First-principles data

Task: estimate the DFT (PBEsol) result for Mg$_{3}$Se$_{2}$S [Cmc2$_{1}$].
Answer: electron effective mass m* 0.21 m_0

Task: estimate the r2SCAN meta-GGA result for GaAlSb$_{2}$(11$\bar{2}$0) surface [R3m] (8.8 Å film) (remark: doubtful: it includes the strain energy of another functional's geometry).
Answer: E$_{surf}$ 0.6 J m-2

Q: What does DFT-LDA give for Te-site Sb (Sb$_{\mathrm{Te}}$) (next to 3 Mo) in WMoTe$_{4}$ [P$\bar{6}$m2] (1 in 16) (remark: doubtful: it includes the strain energy of another functional's geometry)?
A: The substitution energy is 1.1 eV.

Q: What does DFT (PBEsol) give for delafossite copper indium oxide(11$\bar{2}$0) surface (8.3 Å film)?
A: The calculated direct gap E$_{g}$,dir is 0.296 eV.

Task: estimate the PET-MAD-S 1.6+D3(BJ) (machine-learned potential) result for RbInBr$_{4}$(010) surface [P2$_{1}$/c] (7.2 Å film).
Answer: E$_{surf}$ 0.1 J m-2

Task: estimate the DFT (PBE) result for a neutral missing Co atom (v$_{\mathrm{Co}}$) in B2 cobalt aluminide [Pm$\bar{3}$m] (32-atom cell) (remark: doubtful).
Answer: total spin moment m$_{s}$ of the cell 0.806 μ_B

Q: What does r2SCAN meta-GGA give for a 2D form of Mn$_{2}$NiPtCl$_{8}$ (remark: not the ground state)?
A: The electron affinity χ is 5.3 eV.

Task: estimate the SevenNet-0+D3(BJ) (machine-learned potential) result for Ga$_{3}$Al$_{2}$InN$_{6}$ [P31m].
Answer: polycrystalline P-wave velocity 7.446 km s⁻¹, transverse acoustic velocity v$_{T}$ in polycrystalline form 4.055 km s⁻¹ and Debye temperature from elastic constants 593.4 K

Q: What does HSE06@PBE give for a 2D form of In$_{4}$BrCl$_{3}$?
A: The calculated band gap is 3.1 eV.

Task: estimate the HSE03 result for a 2D form of Nb$_{3}$VS$_{4}$Se$_{4}$.
Answer: calculated band gap 0.0 eV

Q: What does DFT (PBEsol) give for dimolybdenum carbide(11$\bar{2}$0) surface [P$\bar{3}$m1] (7.7 Å film)?
A: The density of states within about 0.2 eV of the Fermi energy is 0.766 states/eV per atom.

Task: estimate the DFT-LDA result for V$_{3}$Si$_{4}$As$_{2}$(001) surface [C222] (19.3 Å film).
Answer: calculated band gap 0.0 eV